Simulation summary

* TlZnAsO4 [P21]: r²SCAN+rVV10 density 6.20 g/cm³, energy above competing phases -25 meV/atom, cohesive energy 4.10 eV/atom
* tetragonal Sc₃C₄ [P4/mnc, No. 128]: r²SCAN density 3.59 g/cm³, energy above competing phases -8 meV/atom, cohesive energy 6.63 eV/atom, states at Fermi level 0.19 per eV per atom
* tetragonal Mg₃Rh₄Al [P4/mmm, No. 123]: r²SCAN density 7.42 g/cm³, energy above competing phases 8 meV/atom, cohesive energy 4.49 eV/atom, states at Fermi level 0.39 per eV per atom
* monoclinic Ti₂Ta₂C₃ [C2/m, No. 12]: r²SCAN density 9.82 g/cm³, energy above competing phases 50 meV/atom, cohesive energy 7.72 eV/atom, states at Fermi level 0.29 per eV per atom
* tetragonal Tl₂BeGeTe₄ [I4̄2m, No. 121]: r²SCAN density 6.80 g/cm³, energy above competing phases 22 meV/atom, cohesive energy 2.90 eV/atom
* cubic Y₃ScO₆ [Ia3̄, No. 206]: r²SCAN density 4.78 g/cm³, energy above competing phases 29 meV/atom, cohesive energy 7.18 eV/atom
* tetragonal Sc₃Mg₄Al [P4mm, No. 99]: r²SCAN density 2.44 g/cm³, energy above competing phases 21 meV/atom, cohesive energy 2.96 eV/atom, states at Fermi level 0.49 per eV per atom
* hexagonal PrAuIn [P6̄2m, No. 189]: r²SCAN density 10.13 g/cm³, energy above competing phases -61 meV/atom, states at Fermi level 0.48 per eV per atom
* TaTe5 [Cmcm]: vdW-DF3-opt2 density 7.46 g/cm³, energy above competing phases 52 meV/atom, states at Fermi level 0.49 per eV per atom
* orthorhombic NbCoSi [Pnma, No. 62]: r²SCAN density 7.55 g/cm³, energy above competing phases -91 meV/atom, cohesive energy 5.97 eV/atom, states at Fermi level 0.25 per eV per atom
* calcium ferrite-type MgAl2O4 [Pnma]: r²SCAN density 3.96 g/cm³, energy above competing phases 91 meV/atom, cohesive energy 6.06 eV/atom [observed: MgAl2O4 (Fd-3m): cohesive energy = 6.101 eV per atom; MgAl2O4 (spinel, Fd-3m): density = 3.58 g/cm³ (transparent ceramic)]
* orthorhombic TaAuBe [Pnma, No. 62]: r²SCAN density 15.24 g/cm³, energy above competing phases 46 meV/atom, cohesive energy 5.28 eV/atom, states at Fermi level 0.30 per eV per atom
* Rb6SBr4 [R-3c]: r²SCAN+rVV10 density 3.33 g/cm³, energy above competing phases 67 meV/atom, cohesive energy 2.98 eV/atom
* monoclinic Ti₂₄Al₈C₃₂N [Cm, No. 8], non-spin-polarized: r²SCAN density 4.51 g/cm³, cohesive energy 6.57 eV/atom, states at Fermi level 0.177 per eV per atom
* NdMgHg [P-62m]: r²SCAN density 7.84 g/cm³, energy above competing phases -59 meV/atom, states at Fermi level 0.68 per eV per atom
* orthorhombic Pr₃Mo₂N₆ [Immm, No. 71], non-spin-polarized: r²SCAN density 7.40 g/cm³, states at Fermi level 0.291 per eV per atom
* tetragonal Ag₂CuPS₄ [I4̄, No. 82]: r²SCAN density 4.57 g/cm³, energy above competing phases 7 meV/atom, cohesive energy 3.40 eV/atom
* Tm2NiAs2 [P63/mmc]: r²SCAN density 9.23 g/cm³, energy above competing phases 28 meV/atom, states at Fermi level 0.21 per eV per atom
* rhombohedral LuSF [R3̄m, No. 166]: r²SCAN density 6.84 g/cm³, energy above competing phases 22 meV/atom, cohesive energy 5.95 eV/atom [observed: LuSF (hexagonal β, P63/mmc): density = 6.73 g/cm³ (X-ray density)]
* monoclinic AgMgGaTe₃ [Cm, No. 8]: r²SCAN density 5.09 g/cm³, energy above competing phases 29 meV/atom, cohesive energy 2.92 eV/atom
* tetragonal ordered AlSb₀.₅P₀.₅ [I4̄2d, No. 122]: r²SCAN density 3.50 g/cm³, energy above competing phases 40 meV/atom
* monoclinic Ba₂W₂N₅ [C2/m, No. 12]: r²SCAN density 7.79 g/cm³, energy above competing phases -36 meV/atom, cohesive energy 5.80 eV/atom, states at Fermi level 0.12 per eV per atom
* tetragonal KSrNb₂O₆ [P4/mmm, No. 123]: r²SCAN density 5.24 g/cm³, energy above competing phases -17 meV/atom, cohesive energy 6.24 eV/atom, states at Fermi level 0.18 per eV per atom
* cubic Ca₆PbO₈ [Fm3̄m, No. 225]: r²SCAN density 4.34 g/cm³, energy above competing phases 25 meV/atom, cohesive energy 5.33 eV/atom